## Si(100)-(2×1), with one F on each dimer atom, etch step (*Si)2(*SiF)GeF + HF(g) → (*Si)(*SiF)GeF2 + *SiH (HF breaking the Ge-Si back bond; Ge in place of the reacting Si atom), 1.18 nm² cell
transition-state theory on RPBE//r2SCAN+rVV10 results
remark: r2SCAN+rVV10 missed its lab check on barriers
log10 of the rate of passing over the activation barrier in s⁻¹ per available site, gas reactant at 1 Torr, 25 °C: -23.7
log10 of the rate of passing over the activation barrier in s⁻¹ per available site, gas reactant at 1 Torr, 250 °C: -12.3
log10 of the rate of passing over the activation barrier in s⁻¹ per available site, gas reactant at 1 Torr, 600 °C: -6.1

## α-cristobalite SiO2(101) with 4.9 single silanols per nm², reaction O-HfCl3* + MeOH → O-HfCl2(OMe)* + HCl (co-reactant's ligand exchange; following O-H* + HfCl4 → O-HfCl3* + HCl; the grafted Hf is bonded to one O and one OH of the surface), 1.63 nm² cell
transition-state theory on HSE06-D3(BJ)//r2SCAN+rVV10 results
remark: r2SCAN+rVV10 missed its lab check on barriers; the products lie above the transition state
log10 of the gas-surface reaction rate in s⁻¹ per free site at a reactant gas pressure of 1 Torr and 200 °C: 1.6
log10 of the gas-surface reaction rate in s⁻¹ per free site at a reactant gas pressure of 1 Torr and 300 °C: 1.4
log10 of the gas-surface reaction rate in s⁻¹ per free site at a reactant gas pressure of 1 Torr and 400 °C: 1.4
log10(k/s⁻¹) from the adsorbed state at 100 °C: -0.2
log10(k/s⁻¹) from the adsorbed state at 200 °C: 2.5
log10(k/s⁻¹) from the adsorbed state at 300 °C: 4.3

## Cl-terminated Si0.5Ge0.5(100)-(2×1) with one Cl per dimer atom, etch step (*Ge)(*Si)(*SiCl)GeCl + HCl(g) → (*Ge)(*Si)GeCl2 + *SiHCl (HCl breaking the Ge-Si dimer bond), at the Ge that starts bonded to Cl at 2.16, Si at 2.41, Si at 2.47 and Ge at 2.44 Å, whose 2.47 Å bond breaks, 1.22 nm² cell
transition-state theory on rev-vdW-DF2//r2SCAN+rVV10 results
remark: r2SCAN+rVV10 missed its lab check on barriers; a lower path may exist; one random arrangement of the alloy
log₁₀[r(1 Torr, 25 °C)/s⁻¹] for reaction from the gas phase (r per free site): -21.5
log₁₀[r(1 Torr, 250 °C)/s⁻¹] for reaction from the gas phase (r per free site): -10.9
log₁₀[r(1 Torr, 600 °C)/s⁻¹] for reaction from the gas phase (r per free site): -5.2
log10(k/s⁻¹) for barrier crossing from the adsorbed state at 25 °C: -14.6

## NH2/NH-terminated β-Si3N4(0001) (6.0 NH2/nm², 6.0 NH/nm²), etch step (*N)2(*NH)SiCl + HF(g) → (*N)2SiClF···*NH2 (HF adding across the Si-N back bond (to *NH)), cell area 1.50 nm²
transition-state theory on HSE06-D3(BJ)//r2SCAN+rVV10 with a ωB97M-V cluster correction results
remark: r2SCAN+rVV10 missed its lab check on barriers
log₁₀[r(1 Torr, 250 °C)/s⁻¹] for reaction from the gas phase (r per free site): -7.2
log₁₀[r(1 Torr, 600 °C)/s⁻¹] for reaction from the gas phase (r per free site): -3.4
log10(k/s⁻¹) for barrier crossing from the adsorbed state at 25 °C: -16.1
log10(k/s⁻¹) for barrier crossing from the adsorbed state at 250 °C: -3.9
log10(k/s⁻¹) for barrier crossing from the adsorbed state at 600 °C: 2.6